Simulation summary

| Crystal | Space group | Case | Theory | Result |
|---|---|---|---|---|
| Ba2SrTi3O9 | Pm | +1.6% biaxial strain parallel to (001), zero out-of-plane strain | DFT-PBE | mean distance to the nearest neighbour 2.063 Å; shortest distance from Sr to its first shell of neighbours 2.642 Å; longest distance from Sr to its first shell of neighbours 3.090 Å |
| PdSe2 | Pa-3 | +1.6% biaxial strain in the (111) plane, other dimensions held | DFT-PBE | mean distance to the nearest neighbour 2.508 Å; shortest distance from Pd to its first shell of neighbours 2.646 Å; longest distance from Pd to its first shell of neighbours 2.668 Å |